Simulation summary

AgCu8 (I4/mmm, tetragonal) by HSEsol -> calculated band gap 0.00 eV
BaTiP2 (R-3m), on the lattice of BaZrP2 by HSE06 -> calculated band gap 0.00 eV
Cd3Mg2Se2Te3 (Imm2, orthorhombic), P = 8 GPa by HSE06 -> calculated band gap 2.34 eV
Ti3Ir (Immm) by HSE06 -> calculated band gap 0.00 eV; vs experiment: Ti3Ir (A15, Pm-3n): band gap = 0 eV (a metal, no gap)
Zr2RuZn2 (I4/mmm) by HSE06 -> calculated band gap 0.00 eV
HfLaNaO4 (P4/nmm, tetragonal), at the lattice parameters of NaLaTiO4 by evGW0@r2SCAN -> calculated band gap 5.54 eV
CrV3 (Immm, orthorhombic) by MS-PBEl -> calculated band gap 0.00 eV
NaScS2O8 (P-3m1) by r2SCAN -> calculated band gap 4.60 eV
orthorhombic palladium monosilicide, biaxially strained by -3% in the (001) plane, cell otherwise fixed by HSE06 -> calculated band gap 0.00 eV; vs experiment: unstrained PdSi (B31, Pnma): band gap = 0 eV (a metal, no gap)
TaCuSi2 (P4/nmm) by r2SCAN -> calculated band gap 0.00 eV
NaLiClBr (Pmm2) by r2SCAN+rVV10 -> calculated band gap 4.91 eV
SrMnAs (P4/nmm) by r2SCAN+D3(BJ) (remark: not the ground state; doubtful: it relaxed to a cell whose proportions differ from the given one's by over 8%) -> calculated band gap 0.00 eV